Computed values

1. MgAgSn (I4/mmm): r²SCAN theoretical bandgap energy 0.00 eV
2. Cr4Al8Si3 (P-1): r²SCAN density of states at the Fermi level 0.22 per eV per atom
3. P2S3Se3Sn (R3): r2SCAN+rVV10 average volume per atom 24.5 Å³ per atom
4. ClI2Tl3 (C2/c): r2SCAN+rVV10 average volume per atom 38.3 Å³ per atom
5. Ag6BaSe4 (I4/mmm): r²SCAN density of states at the Fermi level 0.010 per eV per atom
6. AgBa2Sb2 (C2/m): r2SCAN+rVV10 Sb 5p orbital occupancy per atom 4.5, occupied Sb 5p band center relative to the Fermi level -2.23 eV
7. NiSi4Zr4 (C2/m): HSE06 theoretical bandgap energy 0.00 eV
8. RbAgZrSe2S (P21/m): r2SCAN+rVV10 shifted to the HSE06 gap static refractive index n(0) 2.63, high-frequency dielectric constant ε∞ 6.92, optical constant n at 589 nm 3.08, long-wavelength Δn 0.257, birefringence value (Δn) at λ = 589 nm 0.591, direct optical absorption onset E_onset at 1 μm⁻¹ 2.05 eV